Ti replacing Ni at a (110) twin boundary in NiSi (MnP-type) (segregant areal density 1.47 nm^-2) was studied in DFT-r2SCAN, where its minimum Ti-Si distance equals 2.42 Å, its minimum Ti-Ni distance equals 2.52 Å, its Q_Bader of solute Ti equals 1.28 e and its expansion normal to the boundary relative to the clean boundary equals 0.09 Å.

Within DFT-r2SCAN, a symmetric [1-10] tilt grain boundary on the (112) plane of C11b MoSi2 containing Ti in place of Mo (segregant areal density 1.22 nm^-2) is found to have a minimum Ti-Si distance of 2.57 Å, a Q_Bader of solute Ti of 1.31 e and an expansion normal to the boundary relative to the clean boundary of 0.02 Å.

Within DFT-r2SCAN, Ti substituting for Co at the Σ11 (113)[1-10] symmetric tilt grain boundary in fluorite CoSi2 (segregant areal density 2.13 nm^-2) (remark: the solute changed the boundary's structure) is found to have a minimum Ti-Si distance of 2.52 Å, a minimum Ti-Co distance of 2.69 Å, a Q_Bader of solute Ti of 1.38 e and an expansion normal to the boundary relative to the clean boundary of -0.12 Å.